Computed values

r2SCAN+rVV10//rev-vdW-DF2 gives the reaction Mo(NH3)Br4* → Mo(HBr)(NH2)Br3* on Mo/N-terminated β-Mo2N(001) (remark: the same calculation in rev-vdW-DF2 missed its lab check; may include the slab's own magnetism) an E$_a$ from the adsorbed reactant of 1.59 eV.

rev-vdW-DF2 predicts that CH$_3$CHCH$_2$N(CH$_3$)CH$_3$(ads) → CH$_3$N(CH$_3$)CH$_2$CHCH$_2$(ads) + H(ads) on Al-terminated θ-phase CuAl$_2$(001) (remark: this method missed its lab check) has an E$_a$ from the adsorbed reactant of 1.50 eV.

optB88-vdW//rev-vdW-DF2 predicts that the reaction Ru(CH3)Cp(CO)* → RuCp(CO)* + CH3* on Ru(0001) (remark: the same calculation in rev-vdW-DF2 missed its lab check) has an E$_a$ from the adsorbed reactant of 0.05 eV.

optB88-vdW//rev-vdW-DF2 gives CF$_3$C(O)CC(O)O* → CF$_3$C(O)CCO* + O* on Cu(111) (remark: the same calculation in rev-vdW-DF2 missed its lab check) an E$_a$ from the adsorbed reactant of 0.51 eV.

RPBE//rev-vdW-DF2 gives cleavage of hydrogen from surface-bound CH$_3$N, with CH$_2$N and H both staying adsorbed, on C54-TiSi$_2$(111) terminated by silicon an E$_a$ from the adsorbed reactant of 1.26 eV.

optB88-vdW//rev-vdW-DF2 predicts that loss of a C atom from CCC* to the Mo(111) surface, leaving C2* + C* (remark: the same calculation in rev-vdW-DF2 missed its lab check) has an E$_a$ from the adsorbed reactant of 0.68 eV.

RPBE//rev-vdW-DF2 gives surface decomposition of SiHF$_2$* to SiF$_2$* + H* on the Si termination of NbSi$_2$(10$\bar{1}$2) an E$_a$ from the adsorbed reactant of 0.25 eV.

rev-vdW-DF2 predicts that (CH$_3$)$_3$CNH$_2$* → CH$_3$C(CH$_2$)(CH$_3$)NH$_2$* + H* on Rh(111) precovered with 7.9 NH/nm² (cell cross-section 1.01 nm^2) (remark: this method missed its lab check on clean surfaces' barriers; the layer rearranges into a higher form than its reference, and a lower one may exist) has an E$_a$ from the adsorbed reactant of 1.61 eV and a transition-state energy relative to the gas-phase reactant of 1.06 eV.

RPBE//rev-vdW-DF2 predicts that CH$_3$NC(CH$_3$)NCH$_2$ loss from surface-bound Co(CH$_3$NC(CH$_3$)NCH$_2$), with both fragments remaining adsorbed, on Co/Si-terminated CoSi(100) has an E$_a$ from the adsorbed reactant of 0.73 eV.

RPBE//rev-vdW-DF2 gives CH$_3$CCH(ads) → CH$_2$CCH(ads) + H(ads) on hexagonal MoSi$_2$(10$\bar{1}$1) (Si termination) an E$_a$ from the adsorbed reactant of 0.86 eV and a transition-state energy relative to the gas-phase reactant of -0.85 eV.

optB88-vdW//rev-vdW-DF2 predicts that the reaction HI* → H* + I* on Al-terminated γ-TiAl(110) (remark: the same calculation in rev-vdW-DF2 missed its lab check; the path may rise further; only an estimate, as no saddle converged) has an E$_a$ from the adsorbed reactant of 0.08 eV and a transition-state energy relative to the gas-phase reactant of -0.25 eV.

rev-vdW-DF2 predicts that Al(CH$_3$)$_3$Cl* → Al(CH$_3$)$_3$* + Cl* on Co(0001) (remark: this method missed its lab check; a bond is so stretched that an adsorbate may be little more than its pieces; only an estimate, as no saddle converged; a reactant or product has no intact minimum) has an E$_a$ from the adsorbed reactant of 0.19 eV.

rev-vdW-DF2 gives the reaction cyclo[CH(SiI3)CHCHCHCH]* → (Cp)* + SiI3* on Si-terminated IrSi(011) (axes b < a < c) (remark: this method missed its lab check) an E$_a$ from the adsorbed reactant of 1.03 eV and a transition-state energy relative to the gas-phase reactant of -0.93 eV.

r2SCAN+rVV10//rev-vdW-DF2 predicts that the reaction SiCl3I* → SiCl2I* + Cl* on Si-terminated Mo3Si(110) (remark: the same calculation in rev-vdW-DF2 missed its lab check; an adsorbed state has a lower form, perhaps behind a barrier; DFT didn't follow the whole path) has an E$_a$ from the adsorbed reactant of 0.18 eV.

optB88-vdW//rev-vdW-DF2 predicts that the reaction Ti(NH2)CpCl* → Ti(NH2)(Cp)* + Cl* on N/Ti-terminated TiN(100) (remark: the same calculation in rev-vdW-DF2 missed its lab check) has an E$_a$ from the adsorbed reactant of 0.80 eV.

optB88-vdW//rev-vdW-DF2 gives the reaction Co(CH3C(O)CHC(CH2)O)(acac)* → Co(acac)* + CH3C(O)CHC(CH2)O* on Al/Co-terminated CoAl(110) (acac: acetylacetonate) (remark: the same calculation in rev-vdW-DF2 missed its lab check; the program warned about an electronic state; the barrier may be far too high, as the path may not begin at the reactant's lowest pose; DFT didn't follow the whole path) an E$_a$ from the adsorbed reactant of 0.66 eV.